Simulation summary

| formula | symmetry | system | method | remark | result |
|---|---|---|---|---|---|
| 3C-SiC | - | nickel-for-silicon substitution, spin magnetic moments of 2 and 3 μB in charge states 0 and -1, respectively | DD-r²SCAN + one-dimensional multiphonon theory with HSE06 coupling | from an extrapolated curve; other routes probably dominate; such values missed their lab check badly, and real capture can be far faster | direct multiphonon hole capture cross-section at room temperature, charge state -1 3.7e-17 cm² |
| wurtzite GaN | P63mc | interstitial Rh, net spin 1 μB at charge +2 and 2 μB at charge +1 | r²SCAN + one-dimensional multiphonon theory with HSE06 coupling | from an extrapolated curve; such values missed their lab check badly, and real capture can be far faster | direct multiphonon hole capture cross-section at room temperature, charge state +1 1.4e-17 cm² |
| baddeleyite-type HfO2 | - | palladium-for-hafnium substitution, spin magnetic moments of 0 and 1 μB in charge states -2 and -3, respectively | HSE06 + one-dimensional multiphonon theory | other routes probably dominate; such values missed their lab check badly, and real capture can be far faster | direct multiphonon electron capture cross-section at room temperature, charge state -2 1.1e-21 cm²; direct multiphonon electron capture cross-section at 150 K, charge state -2 9e-23 cm²; direct multiphonon electron capture cross-section at 450 K, charge state -2 3.4e-21 cm²; electron capture coefficient Cn at room temperature by direct multiphonon capture, initial charge state -2 1.1e-14 cm³/s; Eσ for electron capture near 300 K, initial charge state q = -2 0.08 eV |
| beta-Ga2O3 | C2/m, monoclinic | mercury-for-gallium substitution, Ga site type: 6 × O at mean 2.00 Å, spin polarization 1 μB at q = 0 and 0 μB at q = -1 | HISS + one-dimensional multiphonon theory with HSE06 coupling | the host also self-traps holes; from an extrapolated curve; other routes probably dominate; near or past the s-wave limit, so it only shows fast capture; such values missed their lab check badly, and real capture can be far faster | direct multiphonon hole capture cross-section at room temperature, charge state -1 9.1e-17 cm² |